| compound | space group | method | calculated band gap [eV] |
|---|---|---|---|
| SnZrI₆ | R3̄ | evGW0@r2SCAN | 2.24 |